First-principles data

| Compound | Symmetry | Case | Method | Remark | Formation energy [eV] |
|---|---|---|---|---|---|
| Sr2Cu4AsSb3 | P-4m2 | neutral Cu vacancy (site 2 of 3), 30-atom cell, from the pure elements | PET-OMAD-S (machine-learned potential) | - | 0.32 |
| Mg3ScNi4 | P4/mmm | neutral Mg vacancy (next to 5 Mg, 8 Ni and 1 Sc), 32-atom cell, from the pure elements | MS-B86bl | doubtful: it includes the strain energy of another functional's geometry | 2.21 |
| Co6BSi2 | P-62m | neutral B self-interstitial (B(i)), 27-atom cell, from the pure elements | DFT (r2SCAN) | - | 1.73 |
| NbPtGe | P-6m2 | neutral antisite Pt on the Ge sublattice (Pt(Ge)), 36-atom cell, from the pure elements | rev-vdW-DF2 | doubtful: it includes the strain energy of another functional's geometry | -0.99 |
| Ru2NiCuAl2 | P4mm | neutral antisite Ni on the Cu sublattice (Ni(Cu)), 24-atom cell, from the pure elements | DFT (LDA) | doubtful: it includes the strain energy of another functional's geometry | -0.09 |
| NaZnSeH | R-3m | neutral vacancy on the Na sublattice (V(Na)) (next to 6 Se), 32-atom cell, from the pure elements | r2SCAN+D3(BJ)-ATM | - | 3.15 |
| AlSeO4F | P-1 | neutral F vacancy, 28-atom cell, from the pure elements | WC | doubtful: it includes the strain energy of another functional's geometry | 4.69 |
| AuCu14Zn | Amm2 | neutral N interstitial, 48-atom cell, from the pure elements | PET-OMAD-S (machine-learned potential) | - | 1.45 |
| Mg2CoAl3 | P6_3/mmc | neutral vacancy on the Al sublattice (V(Al)), 36-atom cell, from the pure elements | r2SCAN-L | doubtful: it includes the strain energy of another functional's geometry | 1.16 |
| NbRh2Cu | P4/mmm | neutral B interstitial defect (B(i)), 32-atom cell, from the pure elements | hybrid DFT (HSE06) | doubtful: it includes the strain energy of another functional's geometry | 1.08 |
| BaMg6Zn4 | P-6m2 | neutral vacancy on the Zn sublattice (V(Zn)) (9-fold site), 33-atom cell, from the pure elements | hybrid DFT (HSE06) | doubtful: it includes the strain energy of another functional's geometry | 0.82 |
| MoCoGe4 | Pmc21 | neutral Mo vacancy, 24-atom cell, from the pure elements | DFT (LDA) | doubtful: it includes the strain energy of another functional's geometry | 1.69 |